Computed values

[MACE-MPA-0 (machine-learned potential)] TaAu3 (space group Pmmn): lowest zone-center optical phonon frequency (negative if imaginary) = 54.08 1/cm
[HSE06] La2B (space group R-3m): N(E) within ~0.2 eV of EF = 0.807 states/eV per atom, mean Fermi speed = 3.472 10⁵ m/s
[PBEsol] Cs2CaMgP2 (space group P-4m2): polarization-averaged long-wavelength refractive index = 2.544
[rSCAN] CdO (space group R3m), +1% uniaxial strain along [0001] (remark: doubtful: the gap is so narrow that the bands may be crossed or inverted): calculated bandgap energy = 0.09 eV; vs measured: unstrained CdO (phase not stated): optical gap 2.1 eV (table mostly from optical gaps)